First-principles data

formula	space group	functional	calculated band gap [eV]	experiment
15R-ZnS	R3m	HSE12s	3.60	ZnS (sphalerite, F-43m): band gap = 3.8 eV (p-type)